DFT-LDA gives Mg2ZnO3 (I4/mmm) (+1.5% biaxial strain in the (001) plane) a mean atomic volume of 9.5 Å3/atom.
SevenNet-0 (machine-learned potential) gives Ti2CoCu (P4/mmm) (-1% biaxial strain in the (100) plane) a mean atomic volume of 13.7 Å3/atom.
GFN1-xTB (tight binding) gives As2Ga4NP (P-42m) (under an applied pressure of 2 GPa) a mean atomic volume of 20.0 Å3/atom.
PET-OMat-S (machine-learned potential) gives AgInCuSn (Pm) (at 1 GPa) a mean atomic volume of 20.7 Å3/atom.